NH2(a) → NH(a) + H(a) on CoSi2(110)-Co/Si was studied in r²SCAN+rVV10//rev-vdW-DF2 (remark: not checked against measurements), where its energy of reaction with all species adsorbed separately equals 0.04 eV.
An yttrium-for-hafnium substitution in monoclinic hafnium oxide (chemical potentials referenced to the elemental phases) was studied in HSE06 hybrid DFT (remark: a hybrid suits this metal reservoir poorly; not checked against measurements), where its formation energy for EF in the middle of the band gap equals 0.85 eV, its ground-state defect charge for EF − EV = Eg/2 equals -1 e, its ΔEf(q = +1) with the Fermi energy at the VBM equals 2.10 eV and its ΔEf(q = -1) with the Fermi energy at the VBM equals 3.69 eV.